The (11-20) surface of Hf (P63/mmc) (16.0 Å slab, relaxed in the 1×1 cell, cut between atomic planes 1.60 Å apart, for the Hf atom 1.49 Å below the outermost atom) was studied in DFT (r2SCAN) (remark: r2SCAN probably overstates the clean faces' magnetism), where its outward displacement from the ideal bulk position equals -0.04 angstrom, its in-plane displacement from the bulk position equals 0.04 angstrom, its q_Bader equals 0.15 e and its minimum Hf-Hf distance equals 2.986 angstrom.
Within r²SCAN+rVV10//rev-vdW-DF2, the reaction Si2H6* → 2 SiH3* on Co/Si-terminated CoSi(100) precovered with 1.9 (Cp) per nm² (periodic surface cell of 1.56 square nanometres) (remark: the same calculation in rev-vdW-DF2 missed its lab check on clean surfaces' barriers; the slab's lower magnetic state isn't used; the clean surface's value is doubtful; the clean surface's cell may differ in width) is found to have an E_TS(covered) − E_TS(clean), both relative to the gas phase of -0.02 eV.
Within HSE06 on r²SCAN geometries, an O atom (bonded to 1 In, 2 Ga and 1 Zn; 2.91 Å from the defect) at interstitial H (charge -1; as H on metal; nearest metals Ga at 1.6 Å, Zn at 2.4 Å, Ga at 2.8 Å, Zn at 2.9 Å and Ga at 3.0 Å) in amorphous indium gallium zinc oxide with an atomic ratio of In:Ga:Zn = 1:4:1 (remark: such values missed their lab check; a learned potential made the glass; usually not the lowest form at this charge) is found to have a ¹⁷O quadrupolar coupling constant C_Q of 3.60 MHz.
Within ωB97M-V/SMD//B3LYP-D4, the second intermediate in the aqueous cleavage of the Si-O bond of SiF3-OSn(OH)3 (a cluster model of a silicate of Sn) by OH⁻ (3 further explicit waters, etchant at 1 mol/L, associative path; at this point: adduct) is found to have a WBI of the Si–O bond to the leaving group of 0.48, an IAO atomic charge at the Si centre of 2.01 e and an intrinsic atomic orbital (IAO) charge of the departing oxygen of -0.85 e.
Within HSE06 on r²SCAN geometries, a Zn atom (bonded to 4 O; 3.56 Å from the defect) at an O vacancy holding two H (charge +2; as one H on metal and a hydroxyl; the missing O was bonded to 1 Ga and 3 Zn; nearest metals Zn at 1.7 Å, Zn at 2.0 Å, Zn at 2.9 Å, Ga at 3.0 Å and Zn at 3.1 Å) in non-crystalline Ga-Zn oxide of metal composition Ga:Zn = 1:2 (remark: such values missed their lab check; a learned potential made the glass; includes a lasting rearrangement of the glass; the sign means little, as η is near 1) is found to have a ⁶⁷Zn quadrupole coupling constant (C_Q) of 18.4 MHz.
F replacing O paired with Y replacing Hf in ordered Hf0.5Zr0.5O2 (Pc) (atomically ordered alloy, global-minimum geometry for each charge state q) was studied in hybrid DFT (HSE06) (remark: its two charges lie on unlike sites or axes; not checked against measurements), where its trap level E_t − E_v (2-/0) equals 5.38 eV, its pressure coefficient of the (0/-2) transition level relative to the valence band maximum equals 15 meV/GPa and its pressure coefficient of E_C − ε(0/-2) equals -4 meV/GPa.
Within DFT (r2SCAN), PtAl2 (Fm-3m) (CaF2-type, uniaxial tensile stress along [100] superimposed on a fixed hydrostatic pressure of 4 GPa, other stresses relaxed, stress and strain measured from the pressurized state) (remark: past the first instability in r2SCAN) is found to have a transverse strain ε_[010] under an applied tensile strain of 25% of -8.6 %, a transverse strain ε_[010] under an applied tensile strain of 27.5% of -9.2 %, a transverse strain ε_[010] under an applied tensile strain of 30% of -9.7 %, a transverse strain ε_[010] under an applied tensile strain of 32.5% of -10.2 %, a transverse strain ε_[010] under an applied tensile strain of 35% of -10.5 % and a transverse strain ε_[010] under an applied tensile strain of 37.5% of -11.0 %.
Within DFT (r2SCAN), AlAs (F-43m) with Be replacing 3.12% of the Al atoms (6.8×10²⁰ cm⁻³) (periodic dopants in the neutral charge state, lattice vectors of the r2SCAN-relaxed undoped host, spin-orbit effects omitted) (remark: the same calculation in HSE06 missed its lab check) is found to have a theoretical bandgap shift upon doping, measured between the host-like band edges of -0.016 eV.
A Ga atom (with a share of the trapped electrons; neighbours O at 1.93, 1.93, 2.00 and 2.27 Å; nearest metal Ga at 2.56 Å; 1.59 Å from the defect) at an O vacancy (charge 0; the missing O was bonded to 1 In, 2 Ga and 1 Zn; nearest metals Ga at 1.6 Å, Ga at 1.6 Å, In at 2.2 Å, Zn at 2.4 Å and In at 3.7 Å) in amorphous indium gallium zinc oxide with an atomic ratio of In:Ga:Zn = 2:1:1 was studied in LAK on r²SCAN geometries (remark: such values missed their lab check; a learned potential made the glass), where its C_Q (e²qQ/h) of ⁷¹Ga equals 19.0 MHz and its η (EFG) equals 0.54.
Within DD-PBE0 on HSE06 geometries, Ca replacing Al paired with N replacing O in alpha-Al2O3 (R-3c) (charge -1, spin 1/2, about C1 symmetry, nucleus: Al with 5 O at 1.88 to 1.97 Å and 1 N at 1.96 Å, 1.96 Å from the atom with the most spin) (remark: the isotropic part lacks core polarization) is found to have an isotropic hyperfine parameter a for ²⁷Al of -21.7 MHz and an axial part b of the aluminum-27 hyperfine interaction (A∥ = A_iso + 2b) of 1.08 MHz.
A Ti atom (bonded to 1 O at 1.97 Å and 5 N at 2.10 to 2.15 Å; 2.0 Å from the defect's centre; in the electrode's outer plane) at an O vacancy (2.0 Å into the amorphous ZrO2 from the electrode's outer plane) in a stack of TiN(001)/a-ZrO2/TiN(001) stack with 5.2 extra O atoms per nm² was studied in LAK ΔSCF on r²SCAN geometries (remark: atoms' shifts narrowly missed their lab check; one small model of the interface; includes a wider rearrangement of the stack; atoms move off their sites; the defect has rebonded away from its first site), where its Fermi-level-referenced Ti 2p3/2 binding energy (calibrated with one measured line) equals 455.77 eV and its Ti 2p core-electron binding energy (CEBE) minus its mean inside the electrode without the defect equals 0.81 eV.
Within r²SCAN-D4/SMD//B3LYP-D4, the aqueous cleavage of the Ge-Si bond of GeH(SiH3)F-SiH3 (a cluster model of SiGe) by OH⁻ (3 further explicit waters, etchant at 1 mol/L, associative path) (remark: this method missed its lab check; the change with temperature is unreliable; ωB97M-V's barriers for Ge and SiGe are far above those from measured etch rates) is found to have a log10 of the per-bond transition state theory rate in s⁻¹ at 80 °C in 1 M etchant of -3.5.
Sc-doped rutile TiO2 with 2 Sc replacing Ti and 1 O vacancy per 8 formula units ((101) film strained to lattice-match IrO2, minimum-energy configuration among those sampled, P1 space group, ideal rutile coordinate system) was studied in DFT (LDA) (remark: not checked against measurements; the film keeps a shear from its dopants' order; undoped rutile TiO2 comes out much too soft; includes local shifts around the defects), where its P_ionic from formal oxidation states equals 6.0 μC/cm2.
A Ga atom (bonded to 4 O at 1.85 to 1.87 Å) in amorphous In-Ga oxide (In:Ga = 1:5) (defect-free, quenched sample 3) was studied in LAK on r²SCAN geometries (remark: such values missed their lab check; a learned potential made the glass), where its C_Q (e²qQ/h) of ⁷¹Ga equals 24.8 MHz.
the gas-phase dissociative ionization e⁻ + CoCp(PMe3) → Co(PMe3)⁺ + Cp + 2 e⁻ was studied in ωB97M-V//ωB97X-D3(BJ) (remark: not checked against measurements), where its minimum energy thermochemically required for the reaction at 0 K equals 9.08 eV.
Within PBEsol ΔSCF on r²SCAN+rVV10 geometries, a surface O atom (bonded to Al, and to Si of the adsorbate; level with the adsorbate-free surface's top heavy atom) beside the adsorbed product of the step O-H* + Si2Cl6 → O-Si(SiCl3)Cl2* + HCl (SiCl3 = trichlorosilyl) on AlN(10-10), with one OH on each top Al and one H on each top N (coverage 1.08 per nm²) (remark: its lab check passed, but had no case like this; the surface is metastable, as it has a lower form; the product may have lower forms) is found to have a binding energy E_b of the oxygen 1s level with respect to the vacuum level of the surface without adsorbates (calibrated to one measured line) of 536.37 eV.